Relaxed structures from a DFT study of the reaction H2S(g) → SH* + H* (dissociative adsorption; SH goes to the Ga atom and H to the As atom) at two top atoms that face each other across a trough (bare Ga and bare As) on clean GaAs(110)

They can include metastable forms and reference structures, such as a clean host or a free molecule. Learned potentials proposed many of the starting structures, and made any amorphous part.

A slab (As30Ga30H14S), relaxed in r2SCAN+rVV10 with the first 24 atoms held:
75
Lattice="11.9806 0 0 0 11.2954 0 0 0 25" pbc="T T F"
H 0 0.529 6.033
H 3.994 0.529 6.033
H 7.987 0.529 6.033
H 1.997 3.73 6
H 5.99 3.73 6
H 9.984 3.73 6
H 0 6.176 6.033
H 3.994 6.176 6.033
H 7.987 6.176 6.033
H 1.997 9.378 6
H 5.99 9.378 6
H 9.984 9.378 6
As 0 1.412 7.282
As 3.994 1.412 7.282
As 7.987 1.412 7.282
Ga 1.997 2.824 7.282
Ga 5.99 2.824 7.282
Ga 9.984 2.824 7.282
As 0 7.06 7.282
As 3.994 7.06 7.282
As 7.987 7.06 7.282
Ga 1.997 8.472 7.282
Ga 5.99 8.472 7.282
Ga 9.984 8.472 7.282
Ga 0 5.571 9.241
Ga 3.997 5.569 9.238
Ga 7.984 5.57 9.238
Ga 0 11.223 9.243
Ga 3.992 11.224 9.245
Ga 7.989 11.224 9.245
As 1.997 4.16 9.294
As 5.991 4.154 9.294
As 9.983 4.16 9.294
As 1.996 9.81 9.291
As 5.99 9.813 9.29
As 9.985 9.81 9.291
As 0 1.316 11.269
As 3.992 1.315 11.272
As 7.988 1.315 11.272
Ga 1.998 2.738 11.264
Ga 5.99 2.733 11.265
Ga 9.983 2.737 11.264
As 0 6.96 11.267
As 3.995 6.967 11.259
As 7.985 6.967 11.259
Ga 1.995 8.384 11.256
Ga 5.99 8.393 11.258
Ga 9.985 8.383 11.256
As 2.005 9.823 13.246
As 5.991 9.842 13.248
As 9.977 9.823 13.246
As 5.99 4.145 13.25
As 2.002 4.168 13.265
As 9.979 4.167 13.265
Ga 0 5.581 13.326
Ga 4.011 5.578 13.303
Ga 7.97 5.577 13.304
Ga 0.001 11.234 13.33
Ga 3.993 11.265 13.354
Ga 7.989 11.265 13.354
Ga 2.002 2.328 14.833
Ga 9.977 2.327 14.834
Ga 1.969 8 14.814
Ga 5.989 8.014 14.804
Ga 10.01 8 14.814
Ga 5.99 2.5 15.047
As 3.989 6.826 15.449
As 7.991 6.825 15.449
As 0 1.143 15.483
As 3.995 1.153 15.498
As 7.985 1.153 15.498
As 0 6.785 15.494
H 5.017 4.846 16.667
H 6.964 4.845 16.667
S 5.99 3.977 17.082

A slab (As30Ga30H14S), relaxed in r2SCAN+rVV10 with the first 24 atoms held:
75
Lattice="11.9806 0 0 0 11.2954 0 0 0 25" pbc="T T F"
H 0 0.529 6.033
H 3.994 0.529 6.033
H 7.987 0.529 6.033
H 1.997 3.73 6
H 5.99 3.73 6
H 9.984 3.73 6
H 0 6.176 6.033
H 3.994 6.176 6.033
H 7.987 6.176 6.033
H 1.997 9.378 6
H 5.99 9.378 6
H 9.984 9.378 6
As 0 1.412 7.282
As 3.994 1.412 7.282
As 7.987 1.412 7.282
Ga 1.997 2.824 7.282
Ga 5.99 2.824 7.282
Ga 9.984 2.824 7.282
As 0 7.06 7.282
As 3.994 7.06 7.282
As 7.987 7.06 7.282
Ga 1.997 8.472 7.282
Ga 5.99 8.472 7.282
Ga 9.984 8.472 7.282
Ga 0.001 5.571 9.241
Ga 3.997 5.57 9.239
Ga 7.984 5.569 9.238
Ga 0 11.223 9.243
Ga 3.992 11.224 9.245
Ga 7.988 11.223 9.245
As 1.998 4.16 9.294
As 5.99 4.155 9.295
As 9.984 4.16 9.293
As 1.996 9.81 9.291
As 5.99 9.813 9.289
As 9.985 9.81 9.291
As 0.001 1.315 11.271
As 3.991 1.315 11.271
As 7.989 1.315 11.271
Ga 1.998 2.739 11.264
Ga 5.99 2.733 11.266
Ga 9.984 2.737 11.262
As 0.002 6.961 11.266
As 3.994 6.967 11.261
As 7.986 6.968 11.257
Ga 1.996 8.385 11.256
Ga 5.989 8.392 11.257
Ga 9.987 8.383 11.255
As 5.986 4.153 13.247
As 5.989 9.84 13.246
As 9.979 9.819 13.248
As 2.002 4.169 13.264
As 9.98 4.171 13.261
Ga 0.002 5.583 13.325
Ga 4.006 5.586 13.314
Ga 7.97 5.58 13.302
As 2.005 9.819 13.25
Ga 0.003 11.231 13.331
Ga 3.992 11.262 13.35
Ga 7.99 11.256 13.347
Ga 2.005 2.333 14.835
Ga 9.983 2.332 14.826
Ga 1.993 7.99 14.815
Ga 5.974 8.012 14.802
Ga 10.017 7.996 14.816
Ga 5.987 2.498 15.027
As 7.985 6.832 15.443
As 0.001 1.146 15.483
As 3.997 1.152 15.493
As 7.985 1.159 15.484
As 0.008 6.786 15.492
As 3.996 6.802 15.473
H 6.843 4.973 16.617
S 5.967 4.022 17.086
H 6.947 3.329 17.698

A slab (As30Ga30H14S), relaxed in r2SCAN+rVV10 with the first 24 atoms held:
75
Lattice="11.9806 0 0 0 11.2954 0 0 0 25" pbc="T T F"
H 0 0.529 6.033
H 3.994 0.529 6.033
H 7.987 0.529 6.033
H 1.997 3.73 6
H 5.99 3.73 6
H 9.984 3.73 6
H 0 6.176 6.033
H 3.994 6.176 6.033
H 7.987 6.176 6.033
H 1.997 9.378 6
H 5.99 9.378 6
H 9.984 9.378 6
As 0 1.412 7.282
As 3.994 1.412 7.282
As 7.987 1.412 7.282
Ga 1.997 2.824 7.282
Ga 5.99 2.824 7.282
Ga 9.984 2.824 7.282
As 0 7.06 7.282
As 3.994 7.06 7.282
As 7.987 7.06 7.282
Ga 1.997 8.472 7.282
Ga 5.99 8.472 7.282
Ga 9.984 8.472 7.282
Ga 0 5.571 9.241
Ga 3.997 5.57 9.24
Ga 7.984 5.569 9.238
Ga 0 11.223 9.243
Ga 3.992 11.224 9.245
Ga 7.988 11.223 9.245
As 1.997 4.16 9.294
As 5.99 4.155 9.295
As 9.984 4.16 9.294
As 1.996 9.81 9.291
As 5.99 9.813 9.289
As 9.985 9.81 9.291
As 0 1.315 11.27
As 3.992 1.315 11.271
As 7.989 1.314 11.272
Ga 1.998 2.738 11.264
Ga 5.99 2.732 11.265
Ga 9.983 2.737 11.263
As 0.002 6.96 11.267
As 3.994 6.967 11.261
As 7.986 6.968 11.258
Ga 1.996 8.385 11.257
Ga 5.989 8.392 11.257
Ga 9.986 8.382 11.255
As 5.986 4.153 13.247
As 5.989 9.84 13.246
As 9.979 9.818 13.248
As 2.002 4.168 13.264
As 9.979 4.171 13.262
Ga 0.001 5.583 13.326
Ga 4.006 5.586 13.314
Ga 7.97 5.58 13.303
As 2.005 9.819 13.251
Ga 0.002 11.231 13.331
Ga 3.991 11.261 13.35
Ga 7.989 11.256 13.348
Ga 2.005 2.332 14.835
Ga 9.982 2.331 14.826
Ga 1.992 7.99 14.815
Ga 5.972 8.012 14.803
Ga 10.016 7.995 14.816
Ga 5.987 2.499 15.028
As 7.984 6.833 15.443
As 0.001 1.145 15.483
As 3.998 1.153 15.492
As 7.984 1.159 15.484
As 0.008 6.786 15.493
As 3.996 6.802 15.473
H 6.841 4.975 16.613
S 5.968 4.025 17.087
H 6.953 3.335 17.697
